crystal; system; theory; remark; passivation reaction energy (negative if exothermic) exchanging atoms with α-rhombohedral B and Ge (Fermi level at mid-gap of Si0.25Ge0.75) [eV]
Ge dangling bond (backed by two Ge and one Si) with B in place of the Ge near the interface of SiO2 on relaxed Si0.25Ge0.75(001); in the Si₀.₂₅Ge₀.₇₅, 0.5 Å away from interface 2; HSE06; "one site in one model; not checked against measurements"; 1.12